Calculated properties

Ta2Ni4AlGe5 [I4/mmm]
functional: PBEsol
remark: doubtful: the cell and its end members may not have kept one structure
energy of mixing from TaNi2Al3 and TaNi2Ge3 in the P4/mmm structure: -15.95 meV/atom